First-principles data

We ran HSE06+D3(BJ) on TiPt$_{4}$S$_{4}$Se$_{6}$ (P3m1, #156) and found that its electronic density of states near the Fermi level (within about 0.4 eV) is 0.100 states/eV per atom.
When VGa$_{2}$O$_{4}$ (Imma, #74) is calculated with DFT (PBEsol), the electronic density of states near the Fermi level (within about 0.4 eV) is 0.359 states/eV per atom and the highest spin magnetic moment among all atomic sites is 1.936 μ_B.
We ran SOGGA on substitutional scandium on the hafnium site ($\mathrm{Sc_{Hf}}$) in Hf$_{2}$Ge (I4/mcm, #140) (1-in-16 replacement) and found that its electronic density of states near the Fermi level (within about 0.4 eV) is 0.523 states/eV per atom.
We ran DFT (PBEsol) on Ta(Hf) in SrHfIr2Al (I-4m2) (1 in 5) and found that its electronic density of states near the Fermi level (within about 0.4 eV) is 0.527 states/eV per atom.
We ran HSEsol on a neutral tellurium-on-tin antisite defect ($\mathrm{Te_{Sn}}$) (site 3 of 3) in ZrSn$_{3}$S$_{7}$Te (P3m1, #156) (36-atom host supercell) and found that its electronic density of states near the Fermi level (within about 0.4 eV) is 0.144 states/eV per atom.
We ran hybrid DFT (HSE06) on Ca substituting for Ba in Ba2AuSb (P4/mmm) (1 in 16) and found that its electronic density of states near the Fermi level (within about 0.4 eV) is 0.274 states/eV per atom.
We ran GAM on substitutional iridium on the cobalt site ($\mathrm{Ir_{Co}}$) (next to 8 Co) in Co$_{3}$Ga (Fm$\bar{3}$m, #225) (1-in-24 replacement) and found that its electronic density of states near the Fermi level (within about 0.4 eV) is 1.161 states/eV per atom, its spin polarization near the Fermi level is -70.49 % and its highest spin magnetic moment among all atomic sites is 1.932 μ_B.
We ran SCAN on MoCoNiSi$_{3}$ (Pm, #6) and found that its electronic density of states near the Fermi level (within about 0.4 eV) is 0.487 states/eV per atom.
We ran DFT (PBEsol) on substitutional aluminum on the silicon site ($\mathrm{Al_{Si}}$) in Mn$_{2}$Ni$_{3}$Si (P6$_{3}$/mmc, #194) (1-in-6 replacement) and found that its electronic density of states near the Fermi level (within about 0.4 eV) is 0.710 states/eV per atom, its spin polarization near the Fermi level is -24.23 %, its M$_{tot}$ per cell is 47.59 μ_B and its highest spin magnetic moment among all atomic sites is 3.472 μ_B.
When Ba$_{3}$Nb$_{2}$S$_{7}$ (I4/mmm, #139) is calculated with optB88-vdW, the electronic density of states near the Fermi level (within about 0.4 eV) is 0.280 states/eV per atom.
When WCo$_{5}$ (Pm, #6) is calculated with DFT (r2SCAN), the electronic density of states near the Fermi level (within about 0.4 eV) is 0.906 states/eV per atom and the spin polarization near the Fermi level is -44.36 %.
When Co$_{2}$AlSi$_{2}$ (P$\bar{3}$m1, #164) is calculated with hybrid DFT (HSE06), the electronic density of states near the Fermi level (within about 0.4 eV) is 0.230 states/eV per atom.
When Hf$_{3}$ZrO (Pm$\bar{3}$m, #221) is calculated with HSE12s, the electronic density of states near the Fermi level (within about 0.4 eV) is 0.567 states/eV per atom.
We ran MS-B86bl on a neutral Cu vacancy in Cu6SnO8 (Fm-3m) (30-atom cell) and found that its electronic density of states near the Fermi level (within about 0.4 eV) is 0.417 states/eV per atom.
We ran HISS on substitutional platinum on the silver site ($\mathrm{Pt_{Ag}}$) in AgCu$_{6}$ (I4/mmm, #139) (1-in-5 replacement) and found that its electronic density of states near the Fermi level (within about 0.4 eV) is 0.205 states/eV per atom.
We ran hybrid DFT (HSE06) on SiSn (I-4m2) and found that its electronic density of states near the Fermi level (within about 0.4 eV) is 0.037 states/eV per atom.
When Ga$_{2}$In$_{3}$BAsSb$_{5}$ (Pmm2, #25) is calculated with BEEF-vdW, the electronic density of states near the Fermi level (within about 0.4 eV) is 0.084 states/eV per atom.
When BaAg$_{8}$Te$_{6}$ (R$\bar{3}$, #148) is calculated with DFT (PBEsol), the electronic density of states near the Fermi level (within about 0.4 eV) is 0.507 states/eV per atom.
We ran DFT (PBEsol) on a neutral vacant strontium site ($\mathrm{Va_{Sr}}$) in SrPt$_{3}$P (C2/m, #12) (30-atom host supercell) and found that its electronic density of states near the Fermi level (within about 0.4 eV) is 0.400 states/eV per atom.
We ran DFT (r2SCAN) on Ta2NbC3 (Cmcm) and found that its electronic density of states near the Fermi level (within about 0.4 eV) is 0.303 states/eV per atom.
We ran r²SCAN+SOC on substitutional platinum on the copper site ($\mathrm{Pt_{Cu}}$) in YCu$_{2}$Zn$_{3}$ (P6/mmm, #191) (1-in-12 replacement) and found that its electronic density of states near the Fermi level (within about 0.4 eV) is 0.444 states/eV per atom.
When a neutral Ru-on-Hf antisite in Hf2MoRu (P4/mmm) (32-atom cell) is calculated with DFT (PBEsol), the electronic density of states near the Fermi level (within about 0.4 eV) is 0.819 states/eV per atom.
We ran optB88-vdW on calcium on a lattice site ($\mathrm{Ca_{Au}}$) in Au (Fm$\bar{3}$m, #225) (6.25% Ca substitution) and found that its electronic density of states near the Fermi level (within about 0.4 eV) is 0.299 states/eV per atom.
We ran r²SCAN+SOC on ZrPt$_{2}$Ag (I4/mmm, #139) and found that its electronic density of states near the Fermi level (within about 0.4 eV) is 0.357 states/eV per atom.